Compound, Case, Method, Nearest-neighbor Mn-Se distance (charge state +1) [Å], off-centre displacement of the Mn atom at charge +1 [Å], Nearest-neighbor Mn-Se distance (charge state 0) [Å], off-centre displacement of the Mn atom at charge 0 [Å], Nearest-neighbor Mn-Se distance (charge state -1) [Å], off-centre displacement of the Mn atom at charge -1 [Å]
2H-tungsten(IV) selenide, substitutional Mn on the W site (MnW), DD-RSH-CAM, 2.51, 0.01, 2.51, 0.02, 2.50, 0.03